Simulation summary

Q: What does DD-RSH-CAM give for Ta$_{Ge}$ in GeSi$_{3}$ (space group P-4m2, No. 115) (ordered alloy) (remark: this method missed its lab check on levels)?
A: The classical barrier for nonradiative electron capture in the +1 charge state is 0.07 eV.

Q: What does DD-RSH-CAM give for Y$_{Ge}$ in hexagonal germanium dioxide (remark: this method missed its lab check on levels)?
A: The classical barrier for nonradiative electron capture in the 0 charge state is 0.93 eV.

Task: estimate the HSE06 result for Si on S's site in 2H-MoS2 (space group P63/mmc) (remark: not converged with the cell's size).
Answer: classical barrier for nonradiative electron capture in the 0 charge state 1.65 eV and PL band maximum ħω_max for radiative capture of a CBM electron in charge state 0 0.82 eV